Computed values

HfZr3Se6Te2 [#8] by HSE06+D3(BJ) -> calculated largest spacing between adjacent energy levels near the Fermi level 0.404 eV, calculated HOMO-LUMO energy gap ΔEHL 0.404 eV
MgZnSnO4 [#8], V_Mg⁰ center (6-fold site), 28 atoms per supercell by optB88-vdW -> net spin magnetic moment per cell 1.991 Bohr magnetons, max. atomic spin moment ms 0.633 Bohr magnetons
RbAgF3 [I4/mcm] by GGA-PBEsol -> density of states within about 0.4 eV of the Fermi energy 0.266 states/eV per atom
MgLa2Ge2 [P4/mbm], neutral Ge vacancy, 30-atom cell by GGA-PBEsol -> density of states within about 0.4 eV of the Fermi energy 0.491 states/eV per atom
Sr2CaIn2As4 [#12] by WC (remark: doubtful: it includes the strain energy of another functional's geometry) -> heat of formation -0.89 eV atom⁻¹
Ag2FeSnS4 [Pmn21] by PET-OMat-S (machine-learned potential) (remark: not the ground state) -> G_Hill 15.57 GPa, Hill Young's modulus EH 42.74 GPa, highest zone-center phonon frequency of the computed cell 311.6 cm⁻¹, Poisson's ratio (Voigt–Reuss–Hill average) 0.372, longitudinal sound speed in the polycrystalline material 4.058 km s⁻¹, polycrystalline shear wave velocity 1.831 km s⁻¹
HfRu3C [#221], F_C center, 1-in-8 replacement by PET-MAD-S 1.6 (machine-learned potential) -> ΔE_sub 1.02 eV
ScNb2Si2 [#127], V_Nb⁰ center, 30-atom host supercell, chemical potentials taken from the elemental phases by PET-OMat-S (machine-learned potential) -> formation energy E_f 3.19 eV
MnIr3 [#194] by r²SCAN+rVV10 (remark: not the ground state) -> density of states within about 0.4 eV of the Fermi energy 1.016 states/eV per atom, spin polarization near the Fermi level 47.25 %, max. atomic spin moment ms 3.244 Bohr magnetons
TiRh2Ni [P4/mmm], neutral Ni-on-Rh antisite, 32-atom cell by r2SCAN meta-GGA -> mean outward NN displacement Δr around the defect -0.024 Å, largest displacement magnitude among host-lattice atoms 0.043 Å
ordered ZnS0.25Se0.75 [#115], Cu_Zn center (next to 4 Se), 1-in-16 replacement by r2SCAN meta-GGA -> calculated largest spacing between adjacent energy levels near the Fermi level 1.704 eV, calculated HOMO-LUMO energy gap ΔEHL 0.000 eV
HfGe3Si2N8 [R3m], neutral Hf-on-Ge antisite, 28-atom cell, from the pure elements by r2SCAN meta-GGA (remark: doubtful) -> formation energy E_f -2.97 eV
Rb2CaCdF6 [Fm-3m], neutral Cd vacancy, 40-atom cell by r2SCAN meta-GGA -> max. atomic spin moment ms 0.159 Bohr magnetons
Zr2CuTe4 [#141], Ni_Cu center, 1-in-4 replacement by r2SCAN meta-GGA -> unit-cell edge length a 8.254 Å, length of lattice vector c 11.68 Å, mean distance between the dopant and its 4 nearest neighbours 2.466 Å, ΔV_atom/V_atom -0.935 %
Au5Cu4Al [#123], Au_Cu⁰ center (next to 1 Al, 8 Au and 5 Cu), 40 atoms per supercell by r2SCAN meta-GGA -> density of states within about 0.4 eV of the Fermi energy 0.274 states/eV per atom
Zr4N5 [#12] by GGA-PBEsol -> density of states within about 0.4 eV of the Fermi energy 0.196 states/eV per atom